DFT results

According to DFT (r2SCAN), a Pt_Au center (next to 9 Au and 3 Zn) in Au3Zn (R-3m) (3.7% Pt doping) has a lattice constant c of 26.78 Å, a mean distance from the doped site to its 12 nearest neighbours of 2.855 Å and a change in volume per atom of -0.329 %.
According to DFT (r2SCAN), V2O5 (Fdd2) (remark: doubtful) has a lattice constant c of 5.527 Å.
At the DFT (r2SCAN) level, a S_B center (7-fold site) in α-B (8.33% S doping) shows a lattice constant c of 12.26 Å and a change in volume per atom of 22.58 %.
At the DFT (r2SCAN) level, La2Pd4ZnAl3 (C222) shows a lattice constant c of 10.04 Å.
At the DFT (r2SCAN) level, an Al_Ge center in Cr4InGeC2 (P-6m2) (site fraction 1/4) (remark: doubtful) shows a lattice constant c of 12.58 Å, a mean distance from the doped site to its 6 nearest neighbours of 2.634 Å and a change in volume per atom of 5.024 %.
At the DFT (r2SCAN) level, Ba substituting for Cs in Cs2AgF5 (P4/mmm) (12.5% Ba) shows a lattice constant c of 4.261 Å, a mean distance from the doped site to its 10 nearest neighbours of 2.861 Å and a change in volume per atom of -2.071 %.
At the DFT (r2SCAN) level, a Cd_Na center in NaH3PNO3 (P6_3) (site fraction 1/6) (remark: doubtful) shows a lattice constant c of 6.109 Å.
According to DFT (r2SCAN), a Pb_Ag center in ScAg4 (I4/m) (25% Pb doping) has a lattice constant c of 4.900 Å, a mean distance from the doped site to its 12 nearest neighbours of 3.132 Å and a change in volume per atom of 13.24 %.
At the DFT (PBEsol) level, a Sn_S center in famatinite (Cu3SbS4) (12.5% Sn doping) shows a lattice constant c of 10.94 Å, a mean distance from the doped site to its 4 nearest neighbours of 2.780 Å and a change in volume per atom of 1.649 %.
According to DFT (PBEsol), SnSi4Ge4C (P1) has a lattice constant c of 10.19 Å, a density of 4.480 g/cm³, a mean distance to the nearest neighbour of 2.233 Å and a mean distance from Sn to its nearest neighbour of 2.226 Å.
At the r2SCAN+rVV10 level, a Pd_Cu center in TlCuS (P4/nmm) (site fraction 1/8) (remark: doubtful) shows a lattice constant c of 8.370 Å.
At the DFT (r2SCAN) level, W substituting for Ge (site 1 of 2) in GeSe2 (Fdd2) (1 in 12) (remark: doubtful) shows a lattice constant c of 7.419 Å.